First-principles data

Formula, Method, Result
Mo(C6H6)2/Mo(111), rev-vdW-DF2, "adsorption-induced change in zero-point energy -0.11 eV; net adsorbate charge (Bader partitioning of the electron density) -0.54 e; work-function difference between the surface with and without the adsorbate, one adsorbate per 1.55 nm² -0.80 eV; highest harmonic wavenumber of the adsorbate 3095 1/cm"
SiHI3 adsorbed on Si-terminated hexagonal MoSi2(10-11), rev-vdW-DF2, "adsorption-induced change in zero-point energy 0.01 eV; net adsorbate charge (Bader partitioning of the electron density) 0.02 e; work-function difference between the surface with and without the adsorbate, one adsorbate per 1.07 nm² -0.36 eV; highest harmonic wavenumber of the adsorbate 2178 1/cm"